First-principles data

rMS-RPBEl run on intermetallic Mg4PdAu2, (0001) film, around 15 Å in thickness, indices relative to the ordered structure's axes finished: density of states within about 0.2 eV of the Fermi level = 0.354 states/eV per atom
HSE06 run on copper nickel oxide (CuNiO2) in C2/m, (1 0 0) surface plane, t_film = 12.1 Å (remark: doubtful) finished: net moment = 0.25 μB per atom
PET-MAD-S 1.6 (machine-learned potential) run on Pb6S2SeTe3 in C2/m, (0 1 0) surface plane, t_film = 13.2 Å finished: surface energy = 0.28 J/m²
BEEF-vdW run on intermetallic Ti2Fe3Pt4 in C2/m, (0 0 1) surface plane, t_film = 15.3 Å (remark: doubtful) finished: net moment = 0.86 μB per atom
PBEsol run on intermetallic MnFe2PtNi12 in I4/mmm, neutral platinum antisite on the iron site, periodic cell with 32 atoms finished: density of states within about 0.4 eV of the Fermi level = 1.124 states/eV per atom, spin polarisation near the Fermi level = -37.05 %, net spin moment of the cell = 30.98 μB, largest spin moment on one atom = 3.353 μB
PBEsol run on Ta2Co3Si in P63/mmc, (10-10) surface, 12.5 Å film finished: density of states within about 0.2 eV of the Fermi level = 1.100 states/eV per atom
r²SCAN run on rhenium chromium silicide (Re4CrSi3) in I4/mcm finished: volume = 13.1 Å³ per atom
HSE12s run on gadolinium copper sulfide (GdCuS2) in P21/c, (1 0 0) surface plane, t_film = 12.5 Å finished: net moment = 1.75 μB per atom